Simulation summary

r2SCAN+rVV10 with HSE06 band edges predicts that 1L hafnium disulfide on a copper(111) electrode (remark: this method failed a lab check: a barrier's change between two contacts, against spectra) has an electron injection barrier of 0.245 eV and a hole injection barrier of 1.808 eV. r2SCAN with HSE06 band edges gives dihafnium silicide deposited on O-terminated diamond(001) (remark: this method failed its lab check) an electron injection barrier of 2.98 eV and a hole injection barrier of 2.32 eV. r2SCAN+rVV10 with HSE06 band edges predicts that L12 VIr3(110) on rhombohedral strontium cyanamide (01-12) (remark: this method failed a lab check: a barrier's change between two metals on one substrate) has an electron injection barrier of 1.62 eV and a hole injection barrier of 2.79 eV. r2SCAN with HSE06 band edges predicts that TiFe deposited on O-terminated diamond(001) (remark: this method failed its lab check) has an electron injection barrier of 3.24 eV and a hole injection barrier of 2.06 eV. r2SCAN with HSE06 band edges predicts that YSi on GaN(10-10) (remark: this method failed its lab check) has an electron injection barrier of 1.04 eV and a hole injection barrier of 2.11 eV. r2SCAN with HSE06 band edges predicts that rhenium monosilicide deposited on silicon(110), with Ge segregated at the interface (remark: this method failed its lab check) has an electron injection barrier of 0.56 eV and a hole injection barrier of 0.56 eV. r2SCAN with hybrid band edges gives the interface between amorphous Si0.6Al0.4O1.8 and 4H-SiC (remark: a learned potential made the glass; this method failed a lab check: barrier for electrons) a conduction-edge offset (Si0.6Al0.4O1.8 minus 4H-SiC) of 2.058 eV. r2SCAN with HSE06 band edges predicts that TaSi2 on GaSb(110) (remark: this method failed a lab check: a barrier's change between two contacts on one III–V crystal; this method failed a lab check: a barrier's change between two nitrides or other such compounds on Si or Ge) has an electron injection barrier of 0.23 eV and a hole injection barrier of 0.30 eV. r2SCAN+rVV10 with HSE06 band edges gives D022 NbGa3(112) on rock-salt neodymium nitride (100) (remark: this method failed a lab check: a barrier's change between two metals on one substrate; 4f levels left out) an electron injection barrier of -0.47 eV and a hole injection barrier of 0.96 eV. r2SCAN+rVV10 with HSE06 band edges gives tetragonal BaNb4O6(001) on hexagonal tungsten diselenide (0001) (remark: this method failed a lab check: a barrier's change between two metals on one substrate) an electron injection barrier of 0.21 eV and a hole injection barrier of 1.21 eV. r2SCAN+rVV10 with HSE06 band edges predicts that tetragonal tin(110) on trigonal hafnium disulfide (0001) (remark: this method failed a lab check: a barrier's change between two metals on one substrate) has an electron injection barrier of 0.27 eV and a hole injection barrier of 1.58 eV. r2SCAN+rVV10 with HSE06 band edges predicts that Pm-3m SrHg(111) on R3m InSe(0001) (remark: this method failed a lab check: a barrier's change between two metals on one substrate) has an electron injection barrier of 0.11 eV and a hole injection barrier of 1.01 eV.